| crystal | space group | functional | wavelength (dip in reflectance) [nm] | reflectance (dip in reflectance) [%] |
|---|---|---|---|---|
| Co₃Ni | Cmmm | r²SCAN | 510 | 58 |
| AgTi₄S₈ | F-43m | r²SCAN | 420 | 26 |
| Mg₂Pd₂In | Immm | r²SCAN | 460 | 46 |
| CaLa2N | P-3m1 | r2SCAN+rVV10 | 400 | 16 |